DFT results

* atomic H adsorbed on Al/Co-terminated CoAl(110): rev-vdW-DF2 (remark: this method missed its lab check) formation energy (against H2(g)) -0.74 eV
* AlH(Me-amd)* on Cu(111), Me-amd: N,N'-dimethylacetamidinate: r2SCAN+rVV10//rev-vdW-DF2 (remark: the same calculation in rev-vdW-DF2 missed its lab check) formation energy (against Al(s), CH4(g), NH3(g) and H2(g)) 2.72 eV